| compound | symmetry | system | theory | remark | surface energy γ [J/m^2] |
|---|---|---|---|---|---|
| Cu2CdSnTe2S2 | C2 | (100) surface | r²SCAN+rVV10 | may be polar | 0.88 |
| Y8BiSc7O24 | P-1 | (01-1) surface | r2SCAN | - | 1.20 |
| Au12ZnIn3 | Pmm2 | (041) slab | r2SCAN | - | 0.65 |
| BiGa15Te8Se32 | I-4 | (211) slab | r2SCAN | - | 0.28 |
| Ba8Cu8O19 | P1 | (10-1) slab | r2SCAN | - | 0.80 |
| Mg2HfO4 | C2/m | (100) slab | r2SCAN | - | 0.82 |
| Y2Zr2N3 | C2/m | (101) slab | r2SCAN | - | 1.54 |
| Hf3Ni4Ge4 | Immm | (011) surface, no spin | r2SCAN | - | 1.93 |
| Zr4Si3Sb5 | P-4m2 | (001) slab | r2SCAN | - | 0.81 |
| HoGa3 | P63/mmc | (10-11) slab | r2SCAN | - | 1.07 |
| SmCuAl3 | I4mm | (103) surface | r2SCAN | - | 1.53 |
| ZnIn2SnN4 | I-42m | (112) slab | r2SCAN | may be polar | 1.76 |
| Sc5Si6 | Cmmm | (010) slab | r2SCAN | - | 1.23 |
| Bi2Mg4O9 | P-3c1 | (10-14) slab | r2SCAN | - | 1.38 |
| Ti3Cu2O | P4132 | (310) slab | PBEsol | - | 2.18 |
| Sc2NiIr5B2 | P4/mbm | (310) slab, spin-paired calculation | r2SCAN | - | 2.53 |
| YRhO3 | Pnma | (011) slab | PBEsol | may be polar | 1.92 |
| Mn9Ga7 | P4mm | (100) slab | r2SCAN | - | 1.54 |
| CoB | Cmcm | (111) slab, spin-paired calculation | r²SCAN+rVV10 | - | 2.63 |
| GdPd3 | Pm-3m | (110) slab | r2SCAN | - | 1.59 |
| Cu5Si | P-62m | (10-10) slab | r²SCAN+rVV10 | - | 1.82 |
| Hf2Zn | I4/mmm | (103) slab | r2SCAN | - | 1.91 |
| GdCrTeO6 | P-31c | (0001) slab | r²SCAN+U | - | 1.50 |
| ZnIn2GeN4 | I-42m | (110) slab | r²SCAN+rVV10 | - | 1.88 |